DFT results

Task: estimate the HSE06 result for Cr in an interstitial position adjacent to B at a substitutional site (Cr_i–B_Si) in diamond cubic Si (charge 0, spin 5/2, about C3v symmetry, nucleus: Cr with 1 B at 2.25 Å and 9 Si at 2.47 to 2.79 Å, part of the defect and with the most spin) (remark: transition-metal guests' couplings missed their lab check; the orbital term is left out, and may be large).
Answer: smallest-magnitude principal value of the ⁵³Cr hyperfine tensor 16.6 MHz, intermediate-magnitude principal value of the ⁵³Cr hyperfine tensor 16.6 MHz, largest-magnitude principal value of the ⁵³Cr hyperfine tensor 16.7 MHz and core spin-polarisation contribution to the ⁵³Cr Fermi contact term 41.4 MHz

Q: What does HSE06 give for a Cr dopant on a Si site (Cr_Si) in 4H-SiC (P6_3mc) (4H polytype, charge +1, spin 1/2, on the hexagonal site of Si, about C1 symmetry, nucleus: Cr with 4 C at 1.89 to 1.90 Å, part of the defect and with the most spin) (remark: transition-metal guests' couplings missed their lab check; the orbital term is left out, and may be large)?
A: The smallest-magnitude principal value of the ⁵³Cr hyperfine tensor is 10.6 MHz, the intermediate-magnitude principal value of the ⁵³Cr hyperfine tensor is -22.2 MHz, the largest-magnitude principal value of the ⁵³Cr hyperfine tensor is 59.4 MHz and the core spin-polarisation contribution to the ⁵³Cr Fermi contact term is 69.2 MHz.